- Ag5SF4 (I4/m): HSE06 calculated band gap 0.00 eV
- hafnium gallium nitride (Hf2GaN) (R3m, rhombohedral), (11-20) face, 4.8 Å thick: r2SCAN+D3(BJ)-ATM calculated band gap 0.00 eV